Calculated properties

CoZn3Te4 (P-42m, no. 111) was studied in r²SCAN, where its elastic constant C33 equals 70.16 GPa, its elastic constant C44 equals 32.18 GPa, its highest zone-centre vibration of the computed cell equals 214.2 cm⁻¹, its largest spin moment on one atom equals 2.360 μB, its Poisson's ratio (Hill average) equals 0.291 and its longitudinal speed of sound in a polycrystal equals 3.811 km/s.
Within PET-OMat-S+D3(BJ) (machine-learned potential), As4SeS3Br4 (Cm) is found to have a formation energy of -0.4 eV/atom.
Within GGA-PBEsol, Rb2WO2F4 (C2/m) is found to have a volume of 17 Å³/atom.
Within r²SCAN, barium trisulfide (Aea2, no. 41) (+1.2% uniaxial strain along [010]) is found to have a longest distance from Ba to its first shell of neighbours of 3.519 Å and a mean transverse strain of -0.526 %.
Within SCAN, fcc silver (+0.8% uniaxial strain along [111]) is found to have a resistivity times mean free path, ρλ (in the basal plane) of 8.434 10⁻¹⁶ Ω m², a resistivity times mean free path, ρλ (along c) of 8.473 10⁻¹⁶ Ω m², an energy relative to the unstrained cell of 0.257 meV/atom and a uniaxial stress, positive in tension of 0.865 GPa.
Within MS2, PdPtAs4 (P21/c, no. 14) (remark: doubtful: it includes the strain energy of another functional's geometry) is found to have a formation energy of -0.5 eV/atom.
Within HSE, Y4Te3S4 (C2/m, no. 12) (+3.6% shear strain between [100] and [010]) is found to have a computed smallest direct gap of 2.193 eV.
Within r2SCAN+D3(BJ)-ATM, Li2PdF3Cl (Amm2, no. 38) is found to have a lowest optical phonon at the zone centre (negative if imaginary) of -102.1 cm⁻¹.